First-principles data

Within DFT-r2SCAN, Bi7Cu11S23Sb5 in No. 6 is found to have a ρ_calc of 5.67 g/cc, an energy relative to competing phases of 51 meV per atom, a cohesive energy Ec of 3.34 eV per atom and a DOS at the Fermi level of 0.12 per eV per atom. Within DFT-r2SCAN, Ni5Pd4Zr3 in No. 164 is found to have a mean atomic volume of 14.3 A^3/atom. Within DFT-r2SCAN, 4H-BaMnO3 is found to have a formation enthalpy of -2.61 eV per atom. Cs8K4La4H3F21 in P-1 was studied in DFT-r2SCAN, where its mean atomic volume equals 22.9 A^3/atom. The (0001) surface of Na2P in P-6m2 (slab: large) was studied in RPBE, where its Ead of H using RPBE equals -0.04 eV, its DFT-RPBE OH adsorption energy equals -0.61 eV and its RPBE adsorption energy of H relative to that of OH equals 0.56 eV. Ba6Ge14O54PdSi9 in No. 143 was studied in DFT-HSE06, where its computed Eg (with SOC) equals 4.23 eV. Within DFT-r2SCAN, IrLa4Ni3 in No. 25 is found to have a mean atomic volume of 23.1 A^3/atom. Within DFT-r2SCAN, Al4O11Y4 in No. 1 is found to have a shear modulus of 114 GPa and a Young's modulus of elasticity of 283 GPa. Within DFT-r2SCAN, Ge2Ho3Ni6 in No. 229 (remark: 4f moments left out) is found to have a magnetic moment of 0.00 μB per atom. Ba2Ge2Mg in No. 127 was studied in r2SCANh, where its computed bandgap equals 0.00 eV. Experiment gives AlP (F-43m) a smallest direct gap of 3.6 eV (cubic, 4.2 K, at Γ point). zinc-blende AlP in F-43m was studied in DFT-HSE06, where its computed Eg (direct) equals 4.21 eV. The (21-30) face of CsTe3W3 in No. 176 was studied in r2SCAN+rVV10, where its vacuum work function equals 3.24 eV.